| Compound | Symmetry | System | Functional | Remark | Result | observed |
|---|---|---|---|---|---|---|
| Al3In2P2As3 | R3m | - | GFN1-xTB (tight binding) | without LO-TO splitting | highest Γ-point phonon frequency 424 1/cm | - |
| ilmenite NaSbO3 | - | - | LAK | - | calculated E_g (direct) 3.877 eV | band gap = 3.6 eV (ilmenite) |
| CoFe2O4 | Fd-3m | at 10 GPa | PBEsol | - | average volume per atom 9 A^3/atom | - |
| Ni2AuFe | Pmma | - | r2SCAN+rVV10 | - | electronic DOS in a window of about ±0.2 eV centered on the Fermi energy 0.677 states/eV per atom; DOS spin polarization near E_F -62.57 %; maximum local spin moment 3.280 Bohr magnetons | - |